The band of the bend of OH bonded to two Hf (the highest in wavenumber of 4 such; 3 modes per cell) at the reacting site before the step O-H* + (O)2HfCl2* → (O)3HfCl* + HCl (earlier: HfCl4 binds at O-H and loses Cl as HCl, then the grafted group loses Cl as HCl to another O-H; one surface proton had also moved) on hydroxylated monoclinic HfO2(001), with 7.6 bridging OH per nm² (1.1 nm² cell) was studied in rev-vdW-DF2 (remark: such values missed their lab check in r2SCAN+rVV10), where its harmonic vibrational frequency (intensity-weighted average) equals 1134 cm^-1.